DFT results

compound & system & functional & remark & result \\
\hline
NH$_{2}$ adsorbed on Ni(111) & simulation cell of 0.85 nm² in the surface plane & r2SCAN+rVV10//rev-vdW-DF2 & not checked against measurements; at best metastable in rev-vdW-DF2; its magnetic state may differ from rev-vdW-DF2's & average formation energy per adsorbed species at 14.2 per square nanometre, relative to NH$_{3}$ and H$_{2}$ in the gas phase 0.16 eV \\
adlayer of RuCp on Ru(0001) & simulation cell of 1.59 nm² in the surface plane & r2SCAN+rVV10//rev-vdW-DF2 & not checked against measurements & integral formation energy per adsorbate at 0.6 nm⁻², Ru(s)/CH$_{4}$(g)/H$_{2}$(g) references 5.45 eV; integral formation energy per adsorbate at 1.3 nm⁻², Ru(s)/CH$_{4}$(g)/H$_{2}$(g) references 5.50 eV; integral formation energy per adsorbate at 1.9 nm⁻², Ru(s)/CH$_{4}$(g)/H$_{2}$(g) references 5.50 eV; integral formation energy per adsorbate at 2.5 nm⁻², Ru(s)/CH$_{4}$(g)/H$_{2}$(g) references 5.52 eV; integral formation energy per adsorbate at 3.1 nm⁻², Ru(s)/CH$_{4}$(g)/H$_{2}$(g) references 5.65 eV; integral formation energy per adsorbate at 3.8 nm⁻², Ru(s)/CH$_{4}$(g)/H$_{2}$(g) references 5.70 eV \\
SiH$_{3}$ adsorbed on Mo(321) & simulation cell of 1.11 nm² in the surface plane & rev-vdW-DF2 & - & average formation energy per adsorbed species at 0.9 per square nanometre, relative to SiH$_{4}$ and H$_{2}$ in the gas phase -2.44 eV; average formation energy per adsorbed species at 2.7 per square nanometre, relative to SiH$_{4}$ and H$_{2}$ in the gas phase -2.46 eV; average formation energy per adsorbed species at 7.2 per square nanometre, relative to SiH$_{4}$ and H$_{2}$ in the gas phase -1.96 eV; average formation energy per adsorbed species at 8.1 per square nanometre, relative to SiH$_{4}$ and H$_{2}$ in the gas phase -1.76 eV; average formation energy per adsorbed species at 10.8 per square nanometre, relative to SiH$_{4}$ and H$_{2}$ in the gas phase -1.10 eV \\
adlayer of atomic H on Si-terminated IrSi(011) (axes b < a < c) & simulation cell of 1.57 nm² in the surface plane & r2SCAN+rVV10//rev-vdW-DF2 & not checked against measurements; the thin slab's top layer has slid & mean reaction energy per adsorbate for forming the adlayer from H$_{2}$(g), at 15.3 nm⁻² -0.54 eV \\
cyclopentadienyl (Cp) adlayer on Rh(211) & simulation cell of 1.07 nm² in the surface plane & RPBE//rev-vdW-DF2 & not checked against measurements & average formation energy per adsorbed species at 0.9 per square nanometre, relative to CH$_{4}$ and H$_{2}$ in the gas phase 5.26 eV; average formation energy per adsorbed species at 1.9 per square nanometre, relative to CH$_{4}$ and H$_{2}$ in the gas phase 5.33 eV; average formation energy per adsorbed species at 2.8 per square nanometre, relative to CH$_{4}$ and H$_{2}$ in the gas phase 5.71 eV; average formation energy per adsorbed species at 3.7 per square nanometre, relative to CH$_{4}$ and H$_{2}$ in the gas phase 6.32 eV \\
CH$_{3}$C adlayer on the Ni/Si-terminated NiSi(010) surface (b < a < c) & simulation cell of 1.16 nm² in the surface plane & r2SCAN+rVV10//rev-vdW-DF2 & not checked against measurements & average formation energy per adsorbed species at 0.9 per square nanometre, relative to CH$_{4}$ and H$_{2}$ in the gas phase 1.53 eV; average formation energy per adsorbed species at 1.7 per square nanometre, relative to CH$_{4}$ and H$_{2}$ in the gas phase 1.53 eV; average formation energy per adsorbed species at 3.5 per square nanometre, relative to CH$_{4}$ and H$_{2}$ in the gas phase 1.62 eV \\
adlayer of Cp on Si-terminated tetragonal MoSi2(112) & simulation cell of 1.65 nm² in the surface plane & r2SCAN+rVV10//rev-vdW-DF2 & not checked against measurements & average formation energy per adsorbed species at 0.6 per square nanometre, relative to CH$_{4}$ and H$_{2}$ in the gas phase 5.75 eV; average formation energy per adsorbed species at 1.2 per square nanometre, relative to CH$_{4}$ and H$_{2}$ in the gas phase 5.74 eV; average formation energy per adsorbed species at 1.8 per square nanometre, relative to CH$_{4}$ and H$_{2}$ in the gas phase 5.87 eV; average formation energy per adsorbed species at 2.4 per square nanometre, relative to CH$_{4}$ and H$_{2}$ in the gas phase 5.89 eV; average formation energy per adsorbed species at 3.0 per square nanometre, relative to CH$_{4}$ and H$_{2}$ in the gas phase 5.86 eV; average formation energy per adsorbed species at 3.6 per square nanometre, relative to CH$_{4}$ and H$_{2}$ in the gas phase 5.91 eV \\
adlayer of RuCp on Al-terminated RuAl(100) & simulation cell of 1.61 nm² in the surface plane & optB88-vdW//rev-vdW-DF2 & not checked against measurements & integral formation energy per adsorbate at 0.6 nm⁻², Ru(s)/CH$_{4}$(g)/H$_{2}$(g) references 4.68 eV; integral formation energy per adsorbate at 1.2 nm⁻², Ru(s)/CH$_{4}$(g)/H$_{2}$(g) references 4.63 eV; integral formation energy per adsorbate at 1.9 nm⁻², Ru(s)/CH$_{4}$(g)/H$_{2}$(g) references 4.59 eV; integral formation energy per adsorbate at 2.5 nm⁻², Ru(s)/CH$_{4}$(g)/H$_{2}$(g) references 4.62 eV; integral formation energy per adsorbate at 3.1 nm⁻², Ru(s)/CH$_{4}$(g)/H$_{2}$(g) references 4.70 eV; integral formation energy per adsorbate at 3.7 nm⁻², Ru(s)/CH$_{4}$(g)/H$_{2}$(g) references 4.84 eV \\
OH-covered Si-terminated C54-TiSi$_{2}$(111) & simulation cell of 1.36 nm² in the surface plane & rev-vdW-DF2 & not checked against measurements & average formation energy per adsorbed species at 0.7 per square nanometre, relative to H$_{2}$O and H$_{2}$ in the gas phase -0.84 eV \\
adlayer of hfac on Ir(211) & 1.82 nm² cell, hfac: hexafluoroacetylacetonate & r2SCAN+rVV10//rev-vdW-DF2 & not checked against measurements; a forced packing, past saturation & adsorbate formation energy, averaged over the adlayer at 3.3/nm², with respect to H$_{2}$O(g), CH$_{4}$(g), HF(g) and H$_{2}$(g) 9.28 eV; adsorbate formation energy, averaged over the adlayer at 3.8/nm², with respect to H$_{2}$O(g), CH$_{4}$(g), HF(g) and H$_{2}$(g) 10.04 eV \\
N(CH$_{3}$)$_{2}$-covered Al-terminated Al$_{3}$Ti(110) & simulation cell of 1.4 nm² in the surface plane & RPBE//rev-vdW-DF2 & not checked against measurements; lies above a mixture of thinner and denser layers in rev-vdW-DF2 & E$_{f}$/adsorbate (mean) at 5.0 per nm², gas references CH$_{4}$, NH$_{3}$ and H$_{2}$ 2.49 eV \\
(CH$_{3}$)$_{3}$CN-covered Si-terminated NbSi$_{2}$(10$\bar{1}$2) & simulation cell of 1.53 nm² in the surface plane & rev-vdW-DF2 & not checked against measurements; the surface itself rearranges; at best metastable in rev-vdW-DF2; may be far too high, as forms that rebuild the surface were set aside & E$_{f}$/adsorbate (mean) at 5.2 per nm², gas references CH$_{4}$, NH$_{3}$ and H$_{2}$ 3.64 eV \\
H-covered Co(0001) surface (atomic H adlayer) & simulation cell of 0.85 nm² in the surface plane & rev-vdW-DF2 & not checked against measurements & mean reaction energy per adsorbate for forming the adlayer from H$_{2}$(g), at 16.5 nm⁻² -0.48 eV; mean reaction energy per adsorbate for forming the adlayer from H$_{2}$(g), at 18.8 nm⁻² -0.47 eV; mean reaction energy per adsorbate for forming the adlayer from H$_{2}$(g), at 21.2 nm⁻² -0.39 eV; mean reaction energy per adsorbate for forming the adlayer from H$_{2}$(g), at 23.5 nm⁻² -0.33 eV \\
adlayer of atomic Cl on Si-terminated PtSi(011) (axes b < a < c) & simulation cell of 1.58 nm² in the surface plane & optB88-vdW//rev-vdW-DF2 & not checked against measurements & mean reaction energy per adsorbate for forming the adlayer from Cl$_{2}$(g), at 7.6 nm⁻² -2.01 eV \\
NiAl(110) slab with Al/Ni termination and a N(CH$_{3}$)$_{2}$ adsorbate layer & simulation cell of 0.94 nm² in the surface plane & rev-vdW-DF2 & not checked against measurements; the surface itself rearranges; at best metastable in rev-vdW-DF2 & E$_{f}$/adsorbate (mean) at 6.4 per nm², gas references CH$_{4}$, NH$_{3}$ and H$_{2}$ 2.19 eV \\
O-covered Al$_{3}$Ta(110) surface with Al termination (atomic O adlayer) & simulation cell of 1.4 nm² in the surface plane & optB88-vdW//rev-vdW-DF2 & not checked against measurements; the surface itself rearranges; lies above a mixture of thinner and denser layers in rev-vdW-DF2 & mean reaction energy per adsorbate for forming the adlayer from O$_{2}$(g), at 12.9 nm⁻² -4.23 eV \\
SiCl adsorbed on Si-terminated tetragonal WSi$_{2}$(112) & simulation cell of 1.24 nm² in the surface plane & rev-vdW-DF2 & not checked against measurements; the surface itself rearranges; may be far too high, as forms that rebuild the surface were set aside & E$_{f}$/adsorbate (mean) at 4.8 per nm², gas references SiH$_{4}$, HCl and H$_{2}$ -1.32 eV \\
acac-covered Al$_{3}$Sc(111) with Al/Sc termination & 1.16 nm² cell, acac: acetylacetonate & RPBE//rev-vdW-DF2 & not checked against measurements; at best metastable in rev-vdW-DF2; a forced packing, past saturation & E$_{f}$/adsorbate (mean) at 5.2 per nm², gas references CH$_{4}$, H$_{2}$O and H$_{2}$ 7.54 eV \\
atomic C adlayer on Si-terminated HfSi(210) (b < c < a) & simulation cell of 1.07 nm² in the surface plane & r2SCAN+rVV10//rev-vdW-DF2 & not checked against measurements; the surface itself rearranges; lies above a mixture of thinner and denser layers in rev-vdW-DF2 & average formation energy per adsorbed species at 9.4 per square nanometre, relative to CH$_{4}$ and H$_{2}$ in the gas phase 2.36 eV \\
an adlayer of atomic Ta on Si-terminated TaSi2(10-12) & 1.53 nm² cell & RPBE//rev-vdW-DF2 & not checked against measurements; the surface itself rearranges; lies above a mixture of thinner and denser layers in rev-vdW-DF2 & average formation energy per adsorbate with respect to solid Ta, 3.9 adsorbates/nm² 0.45 eV \\
CHC-covered Ru/Si-terminated RuSi(110) in the CsCl structure & simulation cell of 0.97 nm² in the surface plane & optB88-vdW//rev-vdW-DF2 & not checked against measurements & average formation energy per adsorbed species at 1.0 per square nanometre, relative to CH$_{4}$ and H$_{2}$ in the gas phase 3.30 eV; average formation energy per adsorbed species at 2.1 per square nanometre, relative to CH$_{4}$ and H$_{2}$ in the gas phase 3.24 eV; average formation energy per adsorbed species at 4.1 per square nanometre, relative to CH$_{4}$ and H$_{2}$ in the gas phase 3.23 eV; average formation energy per adsorbed species at 5.1 per square nanometre, relative to CH$_{4}$ and H$_{2}$ in the gas phase 3.40 eV; average formation energy per adsorbed species at 6.2 per square nanometre, relative to CH$_{4}$ and H$_{2}$ in the gas phase 3.60 eV; average formation energy per adsorbed species at 7.2 per square nanometre, relative to CH$_{4}$ and H$_{2}$ in the gas phase 3.69 eV \\
CH$_{3}$O-covered Si-terminated Mo$_{3}$Si(110) & simulation cell of 1.35 nm² in the surface plane & RPBE//rev-vdW-DF2 & not checked against measurements; the surface itself rearranges; at best metastable in rev-vdW-DF2 & E$_{f}$/adsorbate (mean) at 12.6 per nm², gas references CH$_{4}$, H$_{2}$O and H$_{2}$ 1.93 eV \\
an adlayer of Cp on Al-terminated θ-CuAl2(001) & 1.83 nm² cell & optB88-vdW//rev-vdW-DF2 & not checked against measurements & average formation energy per adsorbed species at 0.5 per square nanometre, relative to CH$_{4}$ and H$_{2}$ in the gas phase 4.92 eV; average formation energy per adsorbed species at 1.1 per square nanometre, relative to CH$_{4}$ and H$_{2}$ in the gas phase 4.94 eV; average formation energy per adsorbed species at 1.6 per square nanometre, relative to CH$_{4}$ and H$_{2}$ in the gas phase 4.93 eV; average formation energy per adsorbed species at 2.2 per square nanometre, relative to CH$_{4}$ and H$_{2}$ in the gas phase 4.92 eV; average formation energy per adsorbed species at 2.7 per square nanometre, relative to CH$_{4}$ and H$_{2}$ in the gas phase 4.89 eV; average formation energy per adsorbed species at 3.8 per square nanometre, relative to CH$_{4}$ and H$_{2}$ in the gas phase 5.26 eV \\
adlayer of atomic Cl on Si-terminated MnP-type RhSi(011) (axes b < a < c) & simulation cell of 1.58 nm² in the surface plane & r2SCAN+rVV10//rev-vdW-DF2 & not checked against measurements; the surface itself rearranges; at best metastable in rev-vdW-DF2; may be far too high, as forms that rebuild the surface were set aside & mean reaction energy per adsorbate for forming the adlayer from Cl$_{2}$(g), at 10.7 nm⁻² -1.80 eV; mean reaction energy per adsorbate for forming the adlayer from Cl$_{2}$(g), at 11.4 nm⁻² -1.59 eV \\
SiH adsorbed on Ni-terminated δ-Ni$_{2}$Si(100) (axes b < a < c) & simulation cell of 1.05 nm² in the surface plane & optB88-vdW//rev-vdW-DF2 & not checked against measurements; lies above a mixture of thinner and denser layers in rev-vdW-DF2 & average formation energy per adsorbed species at 3.8 per square nanometre, relative to SiH$_{4}$ and H$_{2}$ in the gas phase -0.81 eV; average formation energy per adsorbed species at 5.7 per square nanometre, relative to SiH$_{4}$ and H$_{2}$ in the gas phase -0.79 eV \\
SiF adsorbed on Pt(111) & simulation cell of 1.29 nm² in the surface plane & r2SCAN+rVV10//rev-vdW-DF2 & the surface itself rearranges; at best metastable in rev-vdW-DF2; may be far too high, as forms that rebuild the surface were set aside & E$_{f}$/adsorbate (mean) at 9.3 per nm², gas references HF, SiH$_{4}$ and H$_{2}$ -3.16 eV; E$_{f}$/adsorbate (mean) at 10.1 per nm², gas references HF, SiH$_{4}$ and H$_{2}$ -2.98 eV \\
Co/Si-terminated CoSi(100) with additional Co adatoms on top & simulation cell of 1.17 nm² in the surface plane & RPBE//rev-vdW-DF2 & not checked against measurements; the surface itself rearranges; lies above a mixture of thinner and denser layers in rev-vdW-DF2; may include the slab's own magnetism & average formation energy per adsorbate with respect to solid Co, 7.7 adsorbates/nm² 0.62 eV; average formation energy per adsorbate with respect to solid Co, 10.2 adsorbates/nm² 0.59 eV \\
an adlayer of atomic F on Mo/N-terminated β-Mo2N(001) & 1.08 nm² cell & rev-vdW-DF2 & not checked against measurements; lies above a mixture of thinner and denser layers in rev-vdW-DF2 & mean reaction energy per adsorbate for forming the adlayer from F$_{2}$(g), at 7.4 nm⁻² -3.97 eV \\
adlayer of TiCp on N/Ti-terminated TiN(100) & simulation cell of 1.07 nm² in the surface plane & RPBE//rev-vdW-DF2 & not checked against measurements & integral formation energy per adsorbate at 0.9 nm⁻², Ti(s)/CH$_{4}$(g)/H$_{2}$(g) references 6.37 eV; integral formation energy per adsorbate at 2.8 nm⁻², Ti(s)/CH$_{4}$(g)/H$_{2}$(g) references 5.95 eV; integral formation energy per adsorbate at 3.7 nm⁻², Ti(s)/CH$_{4}$(g)/H$_{2}$(g) references 6.10 eV; integral formation energy per adsorbate at 4.7 nm⁻², Ti(s)/CH$_{4}$(g)/H$_{2}$(g) references 6.69 eV; integral formation energy per adsorbate at 5.6 nm⁻², Ti(s)/CH$_{4}$(g)/H$_{2}$(g) references 7.19 eV \\
OH-covered Si-terminated NiSi$_{2}$(111) & simulation cell of 1.15 nm² in the surface plane & rev-vdW-DF2 & not checked against measurements; the surface itself rearranges; may be far too high, as forms that rebuild the surface were set aside & average formation energy per adsorbed species at 13.0 per square nanometre, relative to H$_{2}$O and H$_{2}$ in the gas phase -0.99 eV; average formation energy per adsorbed species at 15.6 per square nanometre, relative to H$_{2}$O and H$_{2}$ in the gas phase -0.89 eV \\
adlayer of TiCp on Si-terminated TiSi(210) (axes b < c < a) & simulation cell of 1.95 nm² in the surface plane & r2SCAN+rVV10//rev-vdW-DF2 & not checked against measurements; may be too high, as it was run without spin & integral formation energy per adsorbate at 1.0 nm⁻², Ti(s)/CH$_{4}$(g)/H$_{2}$(g) references 4.75 eV; integral formation energy per adsorbate at 2.1 nm⁻², Ti(s)/CH$_{4}$(g)/H$_{2}$(g) references 4.78 eV \\
N,N'-dimethylacetamidinate (Me-amd) adlayer on Al/Co-terminated CoAl(110) & 1.6 nm² cell, Me-amd: N,N'-dimethylacetamidinate & RPBE//rev-vdW-DF2 & not checked against measurements; the surface itself rearranges; a forced packing, past saturation; the program warned about an electronic state & E$_{f}$/adsorbate (mean) at 4.4 per nm², gas references CH$_{4}$, NH$_{3}$ and H$_{2}$ 6.68 eV \\